The reaction O-Mn(C5H5)* + H2 → O-MnH* + CpH (co-reactant's ligand exchange; following O-H* + MnCp2 → O-Mn(C5H5)* + CpH; the grafted Mn is bonded to one O and one OH of the surface) on α-cristobalite SiO$_2$(101) terminated by 4.9 non-geminal single silanol groups per nm² (1.63 nm² surface cell) was studied in transition-state theory on rev-vdW-DF2//r2SCAN+rVV10 (remark: r2SCAN+rVV10 missed its lab check on barriers; a lower path may exist; a second program differs on some of this step's energies; the products lie above the transition state; the reference surface isn't in its lowest form; the reference surface relaxed to a lower form), where its log10 of the rate in s⁻¹ per unoccupied site for gas-phase reactant at 1 Torr crossing the barrier at 100 °C equals -10.1, its log10 of the rate in s⁻¹ per unoccupied site for gas-phase reactant at 1 Torr crossing the barrier at 200 °C equals -7.2, its log10 of the rate in s⁻¹ per unoccupied site for gas-phase reactant at 1 Torr crossing the barrier at 300 °C equals -5.3 and its log10 of the rate in s⁻¹ per unoccupied site for gas-phase reactant at 1 Torr crossing the barrier at 400 °C equals -4.0.